DFT results

When Rh3Pt5 (Cmmm) is calculated with r2SCAN meta-GGA, the average Rh Bader charge is 0.23 e and the average Pt Bader charge is -0.14 e.

We ran r2SCAN meta-GGA on CaMg2Pd2Ge2 (#166) and found that its imaginary part of the interband dielectric function at 0.5 eV is 40, its imaginary part of the interband dielectric function at 0.75 eV is 35, its imaginary part of the interband dielectric function at 1 eV is 27, its imaginary part of the interband dielectric function at 1.25 eV is 17, its imaginary part of the interband dielectric function at 1.5 eV is 10 and its imaginary part of the interband dielectric function at 2 eV is 6.3.

When La4PTe3 (#65) is calculated with r²SCAN+rVV10, the unscreened Drude ħω_p is 2.79 eV, the smallest principal value of unscreened ħω_p is 2.54 eV, the lowest plasmon energy is 10.47 eV, the solar absorptance of an opaque sample is 60 %, the visible transmittance T_vis at a film thickness of 10 nm is 71 % and the spectral extent of optical hyperbolicity is 0.00 eV.

When Ti3Ni2Pd2P4 (Pm) is calculated with r2SCAN meta-GGA, the plasma frequency is 1.10 eV, the RMS Fermi velocity is 1.72 ×10⁵ m/s, the λ × ρ_0 is 77.5 ×10⁻¹⁶ Ω m², the min. plasma freq. is 0.90 eV, the ħω_p (max) is 1.34 eV and the figure of merit ρλ along the optimal transport axis is 59.0 ×10⁻¹⁶ Ω m².

We ran r2SCAN meta-GGA on HfZr2C2 (#71) and found that its unscreened Drude ħω_p is 4.10 eV, its smallest principal value of unscreened ħω_p is 3.10 eV, its lowest plasmon energy is 18.81 eV, its solar absorptance of an opaque sample is 52 %, its visible transmittance T_vis at a film thickness of 10 nm is 37 % and its spectral extent of optical hyperbolicity is 0.00 eV.

When MgPt2Cu (#123) is calculated with r2SCAN meta-GGA, the CIELAB lightness L* is 80, the a* coordinate in CIELAB color space is 2, the CIE b* is 2 and the chroma C* is 3.

We ran r²SCAN+rVV10 on Rb3YPu2S6 (#12) and found that its enthalpy of formation is -2.03 eV/atom.

When TlIrBr6 (C2/m) is calculated with r²SCAN+rVV10, the hole mass 11° off [10−1] is 1.0 m0, the m_h* along b is 1.7 m0 and the hole mass 2° off [101] is 7.5 m0.

We ran HSE06 hybrid DFT on Ba2ThP2N6 (#166) and found that its theoretical smallest valence-to-conduction band separation at the same k-point is 2.77 eV, its theoretical band-gap energy (incl. SOC) is 2.77 eV and its theoretical lowest direct bandgap including spin-orbit interaction is 2.77 eV.

We ran r2SCAN meta-GGA on HfPtGe (Pnma) and found that its Hf 5d partial density of states at the Fermi level per eV per Hf atom is 0.092, its Pt 5d partial density of states at the Fermi level per eV per Pt atom is 0.032, its Ge 4s partial density of states at the Fermi level per eV per Ge atom is 0.001 and its Ge 4p partial density of states at the Fermi level per eV per Ge atom is 0.017.

We ran r2SCAN meta-GGA on LiCr2PaO8 (#119) and found that its atomic volume is 12.7 Å³/atom.

When AlVO3 (P21/m) is calculated with r²SCAN+U, the conduction-band density-of-states effective mass is 10 m0, the conduction band effective density of states N_c at 300 K is 7.9e+20 cm⁻³, the energy difference from the first conduction band to the next with the same spin is 0.16 eV, the hole effective mass is 7.2 m0, the density-of-states mass m_d* for holes is 12 m0 and the effective density of states in the valence band at 300 K is 9.9e+20 cm⁻³.

When RbMgPuCl6 (#163) is calculated with r²SCAN+U, the magnetic moment at the Pu site is 4.72 μ_B.

We ran r2SCAN meta-GGA on Mg4HfAg5 (#123) and found that its theoretical energy band gap is 0.00 eV.

When Y6IrSn2 (#189) is calculated with r2SCAN meta-GGA, the resistivity–mean free path product along the worst axis is 46.7 ×10⁻¹⁶ Ω m² and the transport spin polarization P_t is 37 %.

We ran r²SCAN+rVV10 on strontium nitride bromide (#194) and found that its theoretical energy band gap is 2.34 eV.

When SrHgPaCl6 (#163) is calculated with r²SCAN+rVV10, the spacing between the uppermost valence band and the next one of like spin is 0.00 eV and the magnitude of the VBM offset between spin channels is 0.81 eV.

We ran r2SCAN meta-GGA on Na2PaIrO6 (#12) and found that its atomic volume is 12.9 Å³/atom.

We ran r2SCAN meta-GGA on Ni2Pt3Au (#123) and found that its unscreened Drude ħω_p is 6.43 eV, its smallest principal value of unscreened ħω_p is 5.79 eV, its Q_LSP (−ε′/ε″) at 633 nm is 0.63, its solar absorptance of an opaque sample is 27 %, its visible transmittance T_vis at a film thickness of 10 nm is 20 % and its spectral extent of optical hyperbolicity is 0.00 eV.

We ran r2SCAN meta-GGA on Y4ZnInO (Cmcm) and found that its Y 4d partial density of states at the Fermi level per eV per Y atom is 0.58, its Zn 3d partial density of states at the Fermi level per eV per Zn atom is 0.007, its In 5s partial density of states at the Fermi level per eV per In atom is 0.009, its In 5p partial density of states at the Fermi level per eV per In atom is 0.26 and its O 2p partial density of states at the Fermi level per eV per O atom is 0.011.

When Sc4OsCu2Ga (#166) is calculated with r2SCAN meta-GGA, the plasma frequency is 3.91 eV, the RMS Fermi velocity is 4.36 ×10⁵ m/s, the λ × ρ_0 is 14.7 ×10⁻¹⁶ Ω m², the min. plasma freq. is 3.46 eV, the ħω_p (max) is 4.11 eV and the figure of merit ρλ along the optimal transport axis is 13.4 ×10⁻¹⁶ Ω m².

We ran r²SCAN+U on CrTaMoO6 (#15) and found that its electron mass 20° off the ab-plane normal is 1.3 m0, its m_e* (20° from [100]) is 5.6 m0 and its m_e* along b is 10 m0.

We ran r2SCAN meta-GGA on CoNi3 (#25) and found that its enthalpy of formation is 0.02 eV/atom.

When LaHfSn (#129) is calculated with r2SCAN meta-GGA, the DOS at E_F with SOC is 0.51 per eV per atom.